Computed values

Crystal & Case & Method & Remark & Result \\
\hline
InGaZnO$_4$ (amorphous, low density, 4.75 g/cm³) & O atom (neighbours Zn at 1.88 Å (which has 3 O), Zn at 1.94 Å (4 O), In at 2.12 Å (4 O); 2.99 Å from the defect) at an O vacancy (charge +1; the missing O was bonded to 3 In; nearest metals In at 2.2 Å, In at 2.3 Å, In at 3.0 Å, Zn at 3.2 Å and In at 3.7 Å) & HSE06 on r2SCAN geometries & a learned potential made the glass; this form is never the stable one in HSE06 & spin-up minus spin-down s-electron count in the atomic PAW sphere 0.009 electrons; p-projected spin density integrated over the atomic PAW sphere 0.035 electrons \\
amorphous Ga-Zn oxide (Ga:Zn = 1:5) & Zn atom (neighbours O at 1.90, 1.97 and 1.99 Å; nearest metal Zn at 2.90 Å; 1.99 Å from the defect) with the most spin in its sphere at an O vacancy (charge +1; the missing O was bonded to 4 Zn; nearest metals Zn at 2.0 Å, Zn at 2.0 Å, Zn at 2.1 Å, Zn at 2.2 Å and Zn at 2.8 Å) & r2SCAN & a learned potential made the glass; it may ionize in a larger cell; this form is never the stable one in HSE06 & spin-up minus spin-down s-electron count in the atomic PAW sphere 0.030 electrons; p-projected spin density integrated over the atomic PAW sphere 0.024 electrons; d-orbital spin population in the atom's PAW sphere 0.006 electrons \\
In-Ga-Zn oxide (amorphous, 1:3:6 metal atomic ratio) & In atom (neighbours O at 2.09, 2.09, 2.20, 2.21, 2.24 and 2.33 Å; nearest metal Ga at 3.07 Å; 4.95 Å from the defect) at an O vacancy (charge +1; the missing O was bonded to 1 Ga and 2 Zn; nearest metals Zn at 1.6 Å, Ga at 1.8 Å, Zn at 2.4 Å, Zn at 2.6 Å and Ga at 2.8 Å) & r2SCAN & a learned potential made the glass; this form is never the stable one in HSE06 & spin-up minus spin-down s-electron count in the atomic PAW sphere 0.001 electrons; p-projected spin density integrated over the atomic PAW sphere 0.001 electrons; d-orbital spin population in the atom's PAW sphere 0.001 electrons \\
amorphous gallium zinc oxide with an atomic Ga:Zn ratio of 1:1 & O atom (neighbours Ga at 1.84 Å (which has 3 O), Ga at 1.87 Å (4 O), Zn at 1.94 Å (3 O); 2.91 Å from the defect) at an O vacancy (charge +1; the missing O was bonded to 2 Ga and 2 Zn; nearest metals Ga at 1.9 Å, Zn at 1.9 Å, Zn at 2.5 Å, Zn at 3.0 Å and Ga at 3.1 Å) & HSE06 on r2SCAN geometries & a learned potential made the glass; this form is never the stable one in HSE06 & spin-up minus spin-down s-electron count in the atomic PAW sphere 0.011 electrons; p-projected spin density integrated over the atomic PAW sphere 0.040 electrons \\
amorphous In-Ga-Zn oxide (In:Ga:Zn = 3:1:2) & In atom (neighbours O at 2.05, 2.11, 2.17, 2.21 and 2.25 Å; nearest metal Zn at 3.09 Å; 4.68 Å from the defect) at an O vacancy (charge +1; the missing O was bonded to 2 In, 1 Ga and 1 Zn; nearest metals In at 1.7 Å, In at 1.9 Å, Ga at 2.2 Å, Zn at 3.0 Å and Ga at 3.4 Å) & LAK on r2SCAN geometries & a learned potential made the glass; it may ionize in a larger cell; this form is never the stable one in HSE06 & spin-up minus spin-down s-electron count in the atomic PAW sphere 0.002 electrons; p-projected spin density integrated over the atomic PAW sphere 0.000 electrons; d-orbital spin population in the atom's PAW sphere 0.000 electrons \\
amorphous-phase Ga$_2$O$_3$ & O atom (neighbours Ga at 1.85 Å (which has 4 O), Ga at 1.88 Å (5 O), Ga at 1.93 Å (3 O); 3.13 Å from the defect) at an O vacancy holding one H (charge 0; as H on metal; the missing O was bonded to 3 Ga; nearest metals Ga at 1.8 Å, Ga at 2.2 Å, Ga at 2.2 Å, Ga at 3.0 Å and Ga at 3.2 Å) & LAK on r2SCAN geometries & a learned potential made the glass; this form is never the stable one in HSE06 & spin-up minus spin-down s-electron count in the atomic PAW sphere 0.010 electrons; p-projected spin density integrated over the atomic PAW sphere 0.068 electrons \\